Simulation summary

| formula | symmetry | functional | remark | formation energy [eV per atom] | lab value |
|---|---|---|---|---|---|
| Ga5As3Sb2 | I-4m2, No. 119 | DFT (LDA) | doubtful: it includes the strain energy of another functional's geometry | -0.2 | - |
| Al2Fe | Fddd, No. 70 | DFT-PBEsol | - | -0.4 | Al2Fe (P-1): formation enthalpy = -18.9 kcal/mol (298 K) |
| δ-SnAu | - | DFT-HSE06 | doubtful: it includes the strain energy of another functional's geometry | -0.1 | formation enthalpy = -30.5 kJ/mol, or -0.158 eV/atom (hexagonal, 298 K) |
| In4NP3 | Cm, No. 8 | vdW-DF-cx | doubtful: it includes the strain energy of another functional's geometry | -0.1 | - |
| TiSi2C3 | P3m1, No. 156 | TM | - | -0.2 | - |
| Ga5N2PAs2 | R3m, No. 160 | DFT-PBEsol | - | -0.2 | - |
| RhSrRbF6 | P312, No. 149 | DFT-PBEsol | - | -2.6 | - |
| HgSrKAs | F-43m, No. 216 | WC | - | -0.6 | - |
| Ba3MoO6 | C2/m | DFT (LDA) | doubtful: it includes the strain energy of another functional's geometry | -2.9 | - |
| D022 Ni3Ta | I4/mmm, No. 139 | DFT-PBEsol | - | -0.4 | - |
| CdGeTeO6 | P312, No. 149 | DFT (LDA) | - | -1.6 | - |
| Cs4KRb3Te4 | P-43m | DFT-r2SCAN | - | -1.2 | - |
| Al4RuTi | Amm2, No. 38 | DFT (LDA) | - | -0.5 | - |
| Pt2ZrS5Se | P3m1, No. 156 | HSE06+D3(BJ) | - | -0.9 | - |
| SbTe5 | P2/m, No. 10 | optB86b-vdW | doubtful: it includes the strain energy of another functional's geometry | 0.0 | - |
| NbTaBi2O8 | P2, No. 3 | DFT-PBEsol | - | -2.2 | - |
| AlGa2P2As | P-3m1, No. 164 | DFT-r2SCAN | - | -0.1 | - |
| PtCsRbC2 | P3m1, No. 156 | DFT-r2SCAN | - | -0.2 | - |
| CuPtMg2 | Fm-3m, No. 225 | DFT-PBEsol | - | -0.5 | - |
| PdNiGeSi | Pmn21 | DFT-r2SCAN | - | -0.4 | - |
| ZnMg3O4 | P-6m2, No. 187 | SevenNet-l3i5 (machine-learned potential) | - | -2.3 | - |
| Al3Zn3Ag2 | R32, No. 155 | DFT-r2SCAN | - | 0.0 | - |
| MoGe | P213 | DFT-HSE06 | - | -0.1 | - |
| Cu4Si | I-42m, No. 121 | DFT-HSE06 | - | 0.0 | - |